formula, system, method, remark, result
"gallium zinc oxide (amorphous, 1 Ga per 1 Zn)", "O atom (bonded to 2 Ga and 1 Zn at 1.85 to 1.96 Å), pristine structure from quench run 8", LAK on r2SCAN geometries, such values missed their lab check; a learned potential made the glass, C_Q(¹⁷O) 4.78 MHz
amorphous oxide with a metal composition of In:Ga:Zn = 3:2:1, "O atom (bonded to 2 In, 1 Ga and 1 Zn at 1.90 to 2.21 Å), pristine structure from quench run 3", LAK on r2SCAN geometries, such values missed their lab check; a learned potential made the glass, C_Q(¹⁷O) 2.49 MHz
"indium gallium oxide (amorphous, 2 In per 1 Ga)", "O atom (bonded to 2 In and 1 Ga at 1.92 to 2.17 Å), pristine structure from quench run 7", r2SCAN with semicore states, such values missed their lab check; a learned potential made the glass, C_Q(¹⁷O) 4.49 MHz
amorphous oxide with a metal composition of In:Ga:Zn = 1:1:2, "O atom (bonded to 2 In and 2 Zn; 3.69 Å from the defect) at interstitial H (charge -1; as H on metal; nearest metals Ga at 1.7 Å, Zn at 1.8 Å, Zn at 2.3 Å, Ga at 2.4 Å and Ga at 3.5 Å)", r2SCAN, such values missed their lab check; a learned potential made the glass; usually not the lowest form at this charge, C_Q(¹⁷O) 1.88 MHz; EFG asymmetry parameter η 0.64
amorphous Ga-Zn oxide (Ga:Zn = 2:1), "O atom (bonded to 3 Ga; 2.60 Å from the defect) at interstitial H (charge -1; as H on metal; nearest metals Ga at 1.6 Å, Ga at 2.5 Å, Zn at 2.6 Å, Ga at 2.9 Å and Ga at 3.1 Å)", LAK on r2SCAN geometries, such values missed their lab check; a learned potential made the glass; usually not the lowest form at this charge, C_Q(¹⁷O) 4.07 MHz
amorphous Ga-Zn oxide (Ga:Zn = 5:1), "O atom (bonded to 3 Ga; 3.41 Å from the defect) at an O vacancy (charge 0; the missing O was bonded to 2 Ga and 1 Zn; nearest metals Ga at 1.6 Å, Ga at 1.6 Å, Zn at 2.3 Å, Ga at 2.9 Å and Ga at 3.2 Å)", HSE06 on r2SCAN geometries, such values missed their lab check; a learned potential made the glass, C_Q(¹⁷O) 4.56 MHz
amorphous In-Ga-Zn oxide (In:Ga:Zn = 1:4:1), "O atom (bonded to 2 Ga and 1 Zn; 2.71 Å from the defect) at an O vacancy holding one H (charge +1; as H on metal; the missing O was bonded to 3 Ga and 1 Zn; nearest metals Ga at 1.8 Å, Ga at 2.0 Å, Ga at 2.4 Å, Zn at 2.6 Å and Ga at 3.6 Å)", LAK on r2SCAN geometries, such values missed their lab check; a learned potential made the glass, C_Q(¹⁷O) 4.61 MHz
"indium gallium oxide (amorphous, 1 In per 2 Ga)", "O atom (bonded to 2 In and 1 Ga; 3.36 Å from the defect) at an O vacancy (charge 0; the missing O was bonded to 3 In and 1 Ga; nearest metals In at 1.7 Å, Ga at 2.1 Å, In at 2.3 Å, In at 2.4 Å and Ga at 3.0 Å)", LAK on r2SCAN geometries, such values missed their lab check; a learned potential made the glass, C_Q(¹⁷O) 3.22 MHz
"indium gallium oxide (amorphous, 1 In per 5 Ga)", "O atom (bonded to 1 In and 2 Ga; 3.01 Å from the defect) (the lower in coupling of 2 such) at interstitial H (charge -1; as H on metal; nearest metals Ga at 1.5 Å, In at 2.5 Å, Ga at 2.8 Å, Ga at 2.9 Å and Ga at 3.2 Å)", LAK on r2SCAN geometries, such values missed their lab check; a learned potential made the glass; usually not the lowest form at this charge, C_Q(¹⁷O) 4.87 MHz
a-Ga₂O₃, "O atom (bonded to 3 Ga; 3.17 Å from the defect) at an O vacancy (charge +2; the missing O was bonded to 3 Ga; nearest metals Ga at 2.4 Å, Ga at 2.7 Å, Ga at 2.8 Å, Ga at 3.0 Å and Ga at 3.0 Å)", r2SCAN, such values missed their lab check; a learned potential made the glass, C_Q(¹⁷O) 5.54 MHz; EFG asymmetry parameter η 0.45
amorphous oxide with a metal composition of In:Ga:Zn = 2:3:1, "O atom (bonded to 2 Ga and 1 Zn; 3.96 Å from the defect) at an O vacancy holding one H (charge +1; as H on metal; the missing O was bonded to 1 In and 2 Ga; nearest metals Ga at 1.6 Å, In at 2.5 Å, Ga at 2.8 Å, Ga at 2.8 Å and In at 3.2 Å)", HSE06 on r2SCAN geometries, such values missed their lab check; a learned potential made the glass; includes a lasting rearrangement of the glass, C_Q(¹⁷O) 6.24 MHz
"indium zinc oxide (amorphous, 1 In per 5 Zn)", "O atom (bonded to 1 In and 3 Zn; to 1 In and 4 Zn without the defect; 2.29 Å from the defect) at an O vacancy (charge +2; the missing O was bonded to 4 Zn; nearest metals Zn at 1.9 Å, Zn at 1.9 Å, Zn at 2.1 Å, Zn at 2.3 Å and Zn at 3.4 Å)", LAK on r2SCAN geometries, "such values missed their lab check; a learned potential made the glass; includes a lasting rearrangement of the glass; the sign means little, as η is near 1", C_Q(¹⁷O) -2.80 MHz
"indium zinc oxide (amorphous, 2 In per 1 Zn)", "O atom (bonded to 4 In; 2.32 Å from the defect) at an O vacancy (charge +2; the missing O was bonded to 3 In and 1 Zn; nearest metals In at 2.3 Å, Zn at 2.4 Å, In at 2.7 Å, In at 2.8 Å and In at 3.0 Å)", HSE06 on r2SCAN geometries, such values missed their lab check; a learned potential made the glass; includes a lasting rearrangement of the glass, C_Q(¹⁷O) -2.28 MHz
amorphous oxide with a metal composition of In:Ga:Zn = 3:1:2, "O atom (bonded to 2 In and 1 Ga; 2.60 Å from the defect) at an O vacancy with one H 3.3 Å away (charge -1; as H on metal; the missing O was bonded to 3 In and 1 Zn; the metals nearest to the vacant site are In at 1.7 Å, In at 2.1 Å, In at 2.5 Å, In at 2.7 Å and Zn at 3.7 Å)", r2SCAN, "such values missed their lab check; a learned potential made the glass; it may ionize in a larger cell; metals trap two of the electrons, and in HSE06 such forms are almost never as stable as charge +1", C_Q(¹⁷O) 5.09 MHz; EFG asymmetry parameter η 0.24
low-density amorphous InGaZnO₄ (5.53 g/cm³), "O atom (bonded to 2 In and 1 Ga; 2.76 Å from the defect) at an O vacancy holding two H (charge 0; as two H on metals; the missing O was bonded to 3 In and 1 Ga; nearest metals Ga at 1.9 Å, In at 2.3 Å, In at 2.4 Å, In at 2.8 Å and Zn at 3.3 Å)", LAK on r2SCAN geometries, "such values missed their lab check; a learned potential made the glass; includes a lasting rearrangement of the glass; the sign means little, as η is near 1", C_Q(¹⁷O) 3.93 MHz
amorphous oxide with a metal composition of In:Ga:Zn = 5:1:6, "O atom (bonded to 2 In and 2 Zn at 2.00 to 2.34 Å), pristine structure from quench run 6", LAK on r2SCAN geometries, "such values missed their lab check; a learned potential made the glass; the sign means little, as η is near 1", C_Q(¹⁷O) -2.51 MHz
"indium zinc oxide (amorphous, 5 In per 1 Zn)", "O atom (bonded to 4 In; 2.93 Å from the defect) at an O vacancy with one H 2.1 Å away (charge -1; as H on metal; the missing O was bonded to 3 In; the metals nearest to the vacant site are In at 1.7 Å, In at 1.8 Å, In at 2.2 Å, In at 3.6 Å and In at 3.9 Å)", HSE06 on r2SCAN geometries, "such values missed their lab check; a learned potential made the glass; the structure isn't a minimum in HSE06; metals trap two of the electrons, and in HSE06 such forms are almost never as stable as charge +1", C_Q(¹⁷O) 1.76 MHz
amorphous In-Ga-Zn oxide (In:Ga:Zn = 4:1:1), "O atom (bonded to 3 In; 2.04 Å from the defect) at interstitial H (charge +1; as a hydroxyl; nearest metals In at 2.5 Å, In at 2.5 Å, In at 2.8 Å, In at 3.0 Å and In at 3.3 Å)", HSE06 on r2SCAN geometries, such values missed their lab check; a learned potential made the glass, C_Q(¹⁷O) 5.05 MHz
amorphous In-Ga-Zn oxide (In:Ga:Zn = 2:1:3), "O atom (bonded to 4 Zn; 3.25 Å from the defect) at an O vacancy (charge 0; the missing O was bonded to 1 Ga and 3 Zn; nearest metals Ga at 1.6 Å, Zn at 1.7 Å, Zn at 1.9 Å, Zn at 2.4 Å and Zn at 3.4 Å)", r2SCAN, such values missed their lab check; a learned potential made the glass, C_Q(¹⁷O) 3.63 MHz; EFG asymmetry parameter η 0.72
amorphous oxide with a metal composition of In:Ga:Zn = 2:1:2, "O atom (bonded to 3 In and 1 Zn; 3.47 Å from the defect) at an O vacancy with one H 3.2 Å away (charge -1; as H on metal; the missing O was bonded to 1 In, 1 Ga and 2 Zn; the metals nearest to the vacant site are Ga at 1.5 Å, In at 1.9 Å, Zn at 2.2 Å, In at 3.0 Å and In at 3.6 Å)", r2SCAN, "such values missed their lab check; a learned potential made the glass; metals trap two of the electrons, and in HSE06 such forms are almost never as stable as charge +1", C_Q(¹⁷O) -2.06 MHz; EFG asymmetry parameter η 0.31
"gallium zinc oxide (amorphous, 1 Ga per 5 Zn)", "O atom (bonded to 4 Zn; 3.28 Å from the defect) at interstitial H (charge -1; as a hydroxyl; nearest metals Zn at 2.5 Å, Zn at 2.5 Å, Zn at 2.6 Å, Zn at 2.6 Å and Zn at 2.9 Å)", LAK on r2SCAN geometries, "such values missed their lab check; a learned potential made the glass; it may ionize in a larger cell; metals trap two of the electrons, and in HSE06 such forms are almost never as stable as charge +1; includes a lasting rearrangement of the glass", C_Q(¹⁷O) 1.56 MHz
amorphous oxide with a metal composition of In:Ga:Zn = 1:3:6, "O atom (bonded to 4 Zn; to 1 In and 4 Zn without the defect; 3.51 Å from the defect) at interstitial H (charge -1; as a hydroxyl; nearest metals Zn at 2.3 Å, Zn at 2.4 Å, Ga at 2.6 Å, Zn at 2.6 Å and In at 3.0 Å)", r2SCAN, "such values missed their lab check; a learned potential made the glass; metals trap two of the electrons, and in HSE06 such forms are almost never as stable as charge +1; includes a lasting rearrangement of the glass; the sign means little, as η is near 1", C_Q(¹⁷O) -1.20 MHz; EFG asymmetry parameter η 0.93
a-In₂O₃, "O atom (bonded to 3 In; 3.70 Å from the defect) at interstitial H (charge -1; as a hydroxyl; nearest metals In at 2.5 Å, In at 2.7 Å, In at 2.9 Å, In at 2.9 Å and In at 3.1 Å)", r2SCAN, "such values missed their lab check; a learned potential made the glass; the structure isn't a minimum in HSE06; it may ionize in a larger cell; metals trap two of the electrons, and in HSE06 such forms are almost never as stable as charge +1", C_Q(¹⁷O) 5.13 MHz; EFG asymmetry parameter η 0.41
amorphous In-Zn oxide (In:Zn = 1:3), "O atom (bonded to 3 Zn; to 4 Zn without the defect; 2.60 Å from the defect) at interstitial H (charge +1; as a hydroxyl; nearest metals Zn at 2.3 Å, Zn at 2.4 Å, Zn at 2.5 Å, Zn at 2.8 Å and In at 3.3 Å)", HSE06 on r2SCAN geometries, such values missed their lab check; a learned potential made the glass; includes a lasting rearrangement of the glass, C_Q(¹⁷O) 5.25 MHz